{"formula": "Li2ZnSiTe4", "sg": "I-4", "xc": "HSE06 hybrid DFT", "theoretical energy gap [eV]": 2.35}
{"formula": "SrCuSbS3", "sg": "Pmn2_1", "xc": "an optimally tuned hybrid (PBE-based)", "tuned percentage of short-range HF exchange [%]": 28.5, "spread of the Wannier function used for tuning [Å²]": 2.24}
{"formula": "Na2LiSbTe3", "sg": "P2_13", "xc": "r2SCAN+rVV10", "theoretical energy gap [eV]": 1.69}
{"formula": "Tl2WO6", "sg": "P2/c", "xc": "r2SCAN+rVV10", "formation energy from the elements [eV atom⁻¹]": -1.49}
{"formula": "Hf4TaC5", "sg": "R-3m", "xc": "r2SCAN meta-GGA", "total magnetic moment per atom [Bohr magnetons per atom]": 0.00}
{"formula": "tetragonal pentavanadium trisilicide", "xc": "r2SCAN meta-GGA", "total magnetic moment per atom [Bohr magnetons per atom]": 0.00}
{"formula": "Bi2Sn5O13", "sg": "P-1", "case": "(10-1) facet", "xc": "r2SCAN+rVV10", "remark": "may be polar", "specific surface energy [J/m2]": 1.29}
{"formula": "HfAu", "sg": "P4/nmm", "case": "(110) surface", "xc": "r2SCAN meta-GGA", "electron work function [eV]": 4.46}
{"formula": "La3Ag4Zn2As6", "sg": "P31m", "case": "neutral La vacancy defect", "xc": "r2SCAN meta-GGA", "total magnetic moment difference (cell with one vacancy minus perfect cell) [Bohr magnetons]": 0.00}
{"formula": "Pb4O7", "sg": "R-3", "xc": "HSE06 hybrid DFT", "total magnetic moment per atom [Bohr magnetons per atom]": 0.00}
{"formula": "Ga8Ti8O27S", "sg": "P1", "xc": "HSE06 hybrid DFT", "volume [Å³/atom]": 13.1}
{"formula": "PrCuS2", "sg": "P21/c", "case": "(102) surface", "xc": "the study of adsorption in HSE06 (starting from r2SCAN+rVV10's structures)", "energy of adsorption of CO from the Heyd–Scuseria–Ernzerhof (HSE06) functional [eV]": -0.37}
{"formula": "SrRh3O6", "sg": "P21/m", "xc": "r2SCAN meta-GGA", "surface energy weighted by Wulff facet area fractions [J/m2]": 0.98, "percentage area of the main crystallographic form in the equilibrium habit [%]": 48, "flatness of the crystal's equilibrium form": 1.95, "elongation of the Wulff shape": 1.03, "formation energy E_f of 5 nm NPs [eV atom⁻¹]": -1.261}
{"formula": "RbScF4", "sg": "Cmcm", "xc": "DD-r2SCANH with spin-orbit coupling", "theoretical energy gap [eV]": 12.58}
{"formula": "cadmium metastannate (CdSnO3)", "sg": "R3c", "xc": "r2SCAN meta-GGA", "bulk modulus B_0 [GPa]": 175, "measured": "CdSnO3 (phase not stated): bulk modulus 185 GPa"}
{"formula": "ScPd7", "sg": "Cmmm", "case": "(311) surface", "xc": "r2SCAN meta-GGA", "specific surface energy [J/m2]": 1.77}
{"formula": "LiSr2IrO6", "sg": "Cmc2_1", "xc": "HSE06 hybrid DFT", "theoretical E_g^dir [eV]": 0.51}
{"formula": "LuTa3Re3Os", "sg": "R-3m", "xc": "r2SCAN meta-GGA", "volume [Å³/atom]": 16.6}
{"formula": "Cd2Cr3IrS8", "sg": "Pmma", "xc": "HSE06 hybrid DFT", "theoretical E_g^dir [eV]": 2.19}
{"formula": "Cs3W2Si2N8", "sg": "Pmm2", "case": "(101) surface", "xc": "r2SCAN meta-GGA", "remark": "perhaps lowered by a distortion", "specific surface energy [J/m2]": 0.98}
{"formula": "bismuth(III) oxide (Bi2O3)", "sg": "Pa-3", "xc": "r2SCAN meta-GGA", "formation energy with respect to competing phases [meV atom⁻¹]": 28}
{"formula": "HfRh2Pt6", "sg": "P-31m", "xc": "r2SCAN meta-GGA", "shear modulus of elasticity [GPa]": 87, "E [GPa]": 233}
{"formula": "Li3Mg2Be2Al3S10", "sg": "P2_1", "xc": "HSE06 hybrid DFT", "theoretical E_g^dir [eV]": 5.12}
{"formula": "Ba6Mg19Al4", "sg": "Immm", "xc": "r2SCAN meta-GGA", "crystallographic density D_x [g cm⁻³]": 2.81, "formation energy with respect to competing phases [meV atom⁻¹]": 0, "atomisation energy per atom [eV atom⁻¹]": 2.16, "electronic DOS g(E_F) [per eV per atom]": 0.41}